DFT results

formula, space group, case, functional, HSE06 CBO vs. GaAs [eV], HSE06 VBO for holes coming from GaAs [eV], minimum band offset relative to GaAs (HSE06) [eV]
alpha-Ga2O3, R-3c, "(0001) surface, against: GaAs", "band alignment (HSE06, as a correction to r2SCAN+rVV10)", 0.78, 2.47, 0.78